Computed values

Beryllium diffusion by exchange with a vacancy in trigonal W₂C in P-31m, no. 162 (replacing tungsten, with a tungsten-site vacancy as its partner) was studied in r²SCAN (remark: not checked against measurements; activation energies built on it missed their lab check), where its barrier to migration parallel to the (001) plane equals 2.54 eV, its upper bound on the barrier to 3D long-range migration, E_m equals 2.59 eV and its E_saddle,max (solute hops) − E_min (solute–vacancy pair) equals 2.34 eV.